With r²SCAN+rVV10, we obtain for W-site Si in free-standing 2H-WSe2 single layer a most stable charge with Fermi level in mid gap of 0.00 e. Calculations on interstitial Li inside the layer in free-standing monolayer 2H-MoSe2 with rev-vdW-DF2 yield a most stable charge with Fermi level in mid gap of 0.00 e. Calculations on Pt-site Rh in free-standing 1T-PtS2 single layer with dielectric-dependent range-separated hybrid r²SCAN yield a most stable charge with Fermi level in mid gap of -1 e, a highest stable charge of 1 e and a lowest stable charge of -1 e. With r²SCAN+rVV10, we obtain for free-standing hexagonal BN monolayer with one B atom replaced by Bi a most stable charge with Fermi level in mid gap of 0.00 e. Calculations on (Zr_MoV_S) pair in suspended monolayer 2H-MoS2 with HSE06 hybrid DFT yield a most stable charge with Fermi level in mid gap of -1 e, a highest stable charge of 0.00 e and a lowest stable charge of -2 e. With rev-vdW-DF2, we obtain for Bi adatom on a freestanding 2H-MoTe2 monolayer a most stable charge with Fermi level in mid gap of 0.00 e. Calculations on C_Se in a penta-PdSe2 single layer without substrate with dielectric-dependent range-separated hybrid r²SCAN yield a most stable charge with Fermi level in mid gap of 0.00 e, a highest stable charge of 0.00 e and a lowest stable charge of -1 e. With r²SCAN+rVV10, we obtain for Al on Ga's site in free-standing monolayer GaTe a most stable charge with Fermi level in mid gap of 0.00 e. Calculations on W-site Zr in free-standing 2H-WTe2 single layer with dielectric-dependent range-separated hybrid r²SCAN yield a most stable charge with Fermi level in mid gap of -1 e, a highest stable charge of 1 e and a lowest stable charge of -2 e. With dielectric-dependent range-separated hybrid r²SCAN, we obtain for CN_S defect in free-standing single-layer 2H-WS2 a most stable charge with Fermi level in mid gap of 0.00 e, a highest stable charge of 1 e and a lowest stable charge of -1 e. With HSE06 hybrid DFT, we obtain for Sn-site S in free-standing 1T-SnS2 single layer (remark: a further charge may be stable; a charge is only barely stable) a most stable charge with Fermi level in mid gap of 0.00 e, a highest stable charge of 2 e and a lowest stable charge of -1 e. With r²SCAN+rVV10, we obtain for Zr-site Hf in free-standing 1T-ZrSe2 single layer a most stable charge with Fermi level in mid gap of 0.00 e.